Simulation summary

| Crystal | Space group | Case | Theory | Remark | Result |
|---|---|---|---|---|---|
| Mo | Im$\bar{3}$m, No. 229 | zinc replacing molybdenum at the pure screw (1/2)⟨111⟩ dislocation, dislocation with b = 1/2⟨111⟩ lying along ⟨111⟩, defect–image distance 8.1 Å along the line | DFT (PBEsol) | - | d$_{NN}$(Zn) in the bulk 2.74 Å; Lowdin charge of Zn, bulk 1.06 e |
| Al | Fm$\bar{3}$m, No. 225 | Zn substituting for Al at the unstable stacking fault for 1/6[11$\bar{2}$] slip on (111) | r2SCAN meta-GGA | - | shortest interatomic distance from Zn at the site adjacent to the fault plane (closest site) 2.773 Å; nearest-neighbor distance of Zn far from the fault 2.818 Å; relaxation volume far from the fault -1.1 Å3 |
| Ge | Fd$\bar{3}$m, No. 227 | Ge-site Zn impurity at the 30-degree Shockley partial dislocation, Burgers vector 1/6⟨112⟩, line along ⟨110⟩, glide plane (111), core structure: glide set, with its core atoms paired along the line, one defect per 16.1 Å of line | r2SCAN meta-GGA | - | shortest interatomic distance from Zn in the bulk crystal (charge state -2) 2.38 Å; Löwdin charge of Zn in the bulk, charge state -2 1.28 e |
| Ti | P6$_3$/mmc, No. 194 | zinc on the titanium site at the prism-plane a-type edge dislocation, b = 1/3⟨11-20⟩, ξ ∥ [0001], gliding on (1$\bar{1}$00), periodic images of the defect 9.2 Å apart along the line | DFT (PBEsol) | - | d$_{NN}$(Zn) in the bulk 2.81 Å; Lowdin charge of Zn, bulk 0.96 e |
| added Zn atom in a-Si$_3$N$_4$ | - | net charge 0, mean of per-cell minimum-energy sites | r2SCAN meta-GGA | this method missed its lab check; a learned potential made the glass; the guest binds to a flaw of the glass in some cells | NN distance around Zn 1.95 Å |
| interstitial Zn in densified vitreous SiO$_2$ | - | net charge +1, mean of per-cell minimum-energy sites | r2SCAN meta-GGA | this method missed its lab check; the glass is a bond-switching model | NN distance around Zn 2.14 Å |
| interstitial zinc impurity in amorphous hydrogenated silicon-rich nitride (SiN:H, 13% H) | - | net charge +2, mean of per-cell minimum-energy sites | r2SCAN meta-GGA | this method missed its lab check; the glass is a bond-switching model | NN distance around Zn 1.77 Å |
| an extra Zn atom in amorphous CaMgSi2O6 | - | charge +2, mean over cells' lowest sites | r2SCAN meta-GGA | this method missed its lab check; a learned potential made the glass | NN distance around Zn 1.92 Å |
| single Zn impurity in hydrogenated a-SiC with 42% H | - | net charge +2, mean of per-cell minimum-energy sites | r2SCAN meta-GGA | this method missed its lab check; the glass is a bond-switching model; charge or spin leaves the guest in some cells | NN distance around Zn 1.66 Å |
| an extra Zn atom in amorphous TiO2 | - | charge +2, mean over cells' lowest sites | r2SCAN meta-GGA | this method missed its lab check; a learned potential made the glass | NN distance around Zn 1.98 Å |
| Ru | P6$_3$/mmc, No. 194 | Zn at an Ru lattice site, (0001)⟨11-20⟩ edge dislocation,, 1/3⟨11-20⟩(0001) slip system, line direction ξ = ⟨1-100⟩, 1 defect per 9.3 Å of line length | DFT (PBEsol) | - | d$_{NN}$(Zn) in the bulk 2.66 Å; Lowdin charge of Zn, bulk 1.04 e |
| added Zn atom in a-LaAlO$_3$ | - | net charge +2, mean of per-cell minimum-energy sites | r2SCAN meta-GGA | this method missed its lab check; a learned potential made the glass | NN distance around Zn 1.92 Å |